DFT results

## HfO2(001) (monoclinic, hydroxylated, bridging OH at 7.6 nm⁻²), surface O atom (bonded to 2 Hf, and to Hf of the adsorbate; accepting an H bond from O; 0.2 Å below the adsorbate-free surface's top heavy atom) beside intact adsorbed HfCp(NMe2)3, at a coverage of 0.95/nm²
r2SCAN+rVV10 results
remark: partly dissociated, with a bond stretched by over 18%; at best metastable, as a reacted form is lower
length of the shortest oxygen–hafnium bond: 2.10 Å
max. O-Hf bond distance: 2.12 Å
surface–adsorbate O–Hf bond length: 2.20 Å
H···A contact length of the accepted hydrogen bond (D = O): 1.69 Å